crystal & case & theory & remark & thermochemical threshold energy at 0 K [eV] \\
\hline
the gas-phase ion-pair formation e⁻ + AlCl2(dmae) → AlCl2⁻ + dmae⁺ (rearranged) + e⁻ & dmae: 2-dimethylaminoethoxo & B2GP-PLYP-D3(BJ)//ωB97X-D3(BJ) & not checked against measurements & 8.74 \\